Computed values

We ran DFT-r2SCAN on an O atom (of a hydroxyl; neighbours Ga at 1.95 Å (which has 4 O), Ga at 1.95 Å (5 O); H at 0.976 Å; 0.98 Å from the defect) at interstitial H (charge -1; as a hydroxyl; nearest metals Ga at 2.4 Å, Ga at 2.5 Å, Zn at 2.8 Å, Ga at 2.9 Å and Ga at 3.1 Å) in non-crystalline InGaZnO₄ (remark: such values missed their lab check; a learned potential made the glass; metals trap two of the electrons, and in HSE06 such forms are almost never as stable as charge +1) and found that its C_Q (e²qQ/h) of ¹⁷O is 6.63 MHz and its EFG asymmetry parameter η is 0.69.
When an O atom (bonded to 2 In, 1 Ga and 1 Zn at 1.88 to 2.28 Å) (the lower in coupling of 2 such) in amorphous multicomponent oxide with In, Ga and Zn cations in a mole ratio of 3:1:1 (pristine, quenched model 2) is calculated with DFT-r2SCAN (remark: such values missed their lab check; a learned potential made the glass), the C_Q (e²qQ/h) of ¹⁷O is -2.87 MHz and the EFG asymmetry parameter η is 0.72.